Simulation summary

Q: What does DFT-LDA give for NaAgSc$_{2}$TeSe$_{3}$ [Pmmm] (remark: doubtful: the cell and its end members may not have kept one structure)?
A: The energy relative to the composition-weighted average of NaAgSc$_{2}$Te$_{4}$ and NaAgSc$_{2}$Se$_{4}$ in their P4/mmm forms is 29.23 meV/atom.